ordered ZnTe₀.₅Se₀.₅ [R3m], tellurium-site vacancy (VTe)
functional: r2SCAN+rVV10 with HSE06 band edges
transition level above valence band (+2/0): 0.54 eV
transition level below conduction band (+2/0): 1.00 eV
transition level above valence band (0/-2): 1.49 eV
transition level below conduction band (0/-2): 0.05 eV

Ba2ScSbO6 [Fm-3m], Si on Sb's site
functional: r2SCAN with HSE06 band edges
remark: further charges may be stable
transition level above valence band (0/-1): 1.34 eV
transition level below conduction band (0/-1): 4.00 eV

BaGa2Ge2O8 [P21/c], Ba vacancy
functional: DFT-HSE06
transition level above valence band (-1/-2): 1.51 eV
transition level below conduction band (-1/-2): 3.81 eV

strontium scandium sulfide (SrSc₂S₄) [Pnma], scandium antisite on the strontium site (ScSr)
functional: DFT-HSE06
remark: further charges may be stable
transition level above valence band (+1/0): 1.99 eV
transition level below conduction band (+1/0): 0.34 eV

cadmium beryllium sulfide (Cd₃BeS₄) [I-42m], substitutional praseodymium impurity at the cadmium site (PrCd), 2a position with (x, y, z) = (0, 0, 0)
functional: r2SCAN with HSE06 band edges
remark: 4f levels left out
transition level above valence band (+1/0): 2.67 eV
transition level below conduction band (+1/0): 0.04 eV

Ba₃As₂P₄O₁₆ [C2/c], arsenic self-interstitial (Asᵢ)
functional: r2SCAN with HSE06 band edges
remark: further charges may be stable
transition level above valence band (0/-1): 3.25 eV
transition level below conduction band (0/-1): 2.92 eV
transition level above valence band (-1/-3): 3.82 eV
transition level below conduction band (-1/-3): 2.35 eV

BaSi₆ON₈ [Imm2], nitrogen antisite on the silicon site (NSi), site multiplicity 8, Wyckoff letter e, coordinates 0.2 0.34 0.97
functional: DFT-HSE06
remark: further charges may be stable
transition level above valence band (+1/0): 1.22 eV
transition level below conduction band (+1/0): 4.40 eV
transition level above valence band (0/-1): 1.35 eV
transition level below conduction band (0/-1): 4.27 eV
transition level above valence band (-1/-2): 2.96 eV
transition level below conduction band (-1/-2): 2.67 eV

ordered In₁.₅Ga₀.₅O₃ [R-3], substitutional silicon impurity at the gallium site (SiGa), 3a position with (x, y, z) = (0, 0, 0)
functional: DFT-HSE06
transition level above valence band (+1/0): 2.97 eV
transition level below conduction band (+1/0): 0.02 eV